Calculated properties

formula & space group & theory & phonon-limited resistivity at 300 K [μΩ cm] \\
\hline
TiAlSi & P-62m & GGA-PBEsol & 66.8 \\